Simulation summary

r2SCAN predicts that the recoil ejection of H from the surface of H/Si(111) (initially one H atop each surface Si) with 1.7 × 10¹⁴ cm⁻² of added HCl (kick along the outward normal to the H atom, which has 1 H-Si bond to the surface and is outermost, 1.15 nm² cell at 0 K) (remark: this method missed its lab check on differences between elements' cohesive energies) has a frozen-atom removal energy (to take neutral H far away with every atom frozen) of 3.65 eV.
r²SCAN+rVV10 on r²SCAN geometries gives the recoil ejection of SiH2 from the surface of (100) face of Si$_{0.5}$Ge$_{0.5}$, 2×1 reconstructed and covered with one hydrogen per dimer atom, after gaining 2.4 HF units per square nanometer (kick along the outward normal to the group SiH2 as a whole, which has 2 Si-Ge bonds to the surface and whose Si lies 2.95 Å below the highest atom, 1.22 nm² cell at 0 K) (remark: not checked against measurements) a frozen-atom removal energy (to take neutral SiH2 far away with every atom frozen) of 4.96 eV.
PBEsol on r²SCAN geometries predicts that the recoil ejection of S from the surface of initially bare Cu(111), then modified (added S: 9.1 per nm²) (kick along the outward normal to the S atom, which has 3 S-Cu bonds to the surface and is outermost, 0.66 nm² cell at 0 K) (remark: the same calculation in r2SCAN missed its lab check on differences between elements' cohesive energies) has a frozen-atom removal energy (to take neutral S far away with every atom frozen) of 6.44 eV.
r²SCAN+rVV10 on r²SCAN geometries gives the recoil ejection of O from the surface of rearranged form of bare β-Ga2O3(010) (kick 50° from the outward normal at a random open azimuth to the O atom, which has 2 O-Ga bonds to the surface and is outermost, 1.37 nm² cell at 0 K) (remark: not checked against measurements) a frozen-atom removal energy (to take neutral O far away with every atom frozen) of 6.38 eV.
r²SCAN+rVV10 on r²SCAN geometries predicts that the recoil ejection of F from the surface of initially bare cubic TaN(100), then modified (added F: 2.6 per nm²) (kick along the outward normal to the F atom, which has 1 F-Ta bond to the surface and is outermost, 0.77 nm² cell at 0 K) (remark: not checked against measurements) has a frozen-atom removal energy (to take neutral F far away with every atom frozen) of 6.20 eV.
HSE06 on r²SCAN geometries predicts that the recoil ejection of MgF4 from the surface of MgO(100), initially bare, with O swapped for 2 F at 2.8 nm⁻² (kick along the outward normal to the group MgF4 as a whole with ligands that it shared with its neighbours, which has 4 F-Mg bonds to the surface and whose Mg is outermost, 1.41 nm² cell at 0 K) (remark: not checked against measurements) has a frozen-atom removal energy (to take neutral MgF4 far away with every atom frozen) of 16.59 eV.
PBEsol on r²SCAN geometries gives the recoil ejection of HfF5 from the surface of rearranged form of fluorinated monoclinic HfO2(-111), with F, then modified (O replaced by 2 F: 1.5 per nm²) (kick along the outward normal to the group HfF5 as a whole with ligands that it shared with its neighbours, which has 2 Hf-O, 1 Hf-F and 5 F-Hf bonds to the surface and whose Hf lies 3.77 Å below the highest atom, 1.31 nm² cell at 0 K) (remark: not checked against measurements) a frozen-atom removal energy (to take neutral HfF5 far away with every atom frozen) of 14.26 eV.
PBEsol on r²SCAN geometries predicts that the recoil ejection of Si(OH) from the surface of amorphous SiO$_2$ with surface OH, after rearrangement (kick along the outward normal to the group Si(OH) as a whole, which has 3 Si-O bonds to the surface and whose Si lies 1.69 Å below the highest atom, 1.45 nm² cell at 0 K) (remark: not checked against measurements; a learned potential made the glass) has a frozen-atom removal energy (to take neutral Si(OH) far away with every atom frozen) of 15.79 eV.